Calculated properties

- WNbTaSi6 [Fmm2]: GGA-PBEsol volume 14.1 Å³/atom
- (010) Hg5BeTe6 surface [Cm], 13.5 Å film: GGA-PBEsol ionization energy 4.89 eV